When the reaction PH3 → PH2* + H* (with the H going to the surface's O, opening one of the surface's Si-O bonds) on dehydrated a-SiO2 (1.4 free OH nm⁻², strained and exposed Si) (simulation cell cross-section 1.45 nm²) is calculated with HSE06-D3(BJ)//r2SCAN+rVV10 (remark: r2SCAN+rVV10 missed its lab check on barriers; one patch of a glass that a learned potential made; the slab has a lower form), the E_TS − E_IS, with the adsorbed state as initial state (IS) is 1.00 eV and the TS energy relative to separated reactants is 0.28 eV.
When the reaction GeCl4 → GeCl3* + Cl* (opening one of the surface's Si-Si bonds) on H/Si(100)-(2×1) at one H per dimer atom (simulation cell cross-section 1.18 nm²) is calculated with optB88-vdW//r2SCAN+rVV10 (remark: r2SCAN+rVV10 missed its lab check on barriers; from a constrained structure, not a true saddle), the E_TS − E_IS, with the adsorbed state as initial state (IS) is 1.43 eV and the TS energy relative to separated reactants is 0.98 eV.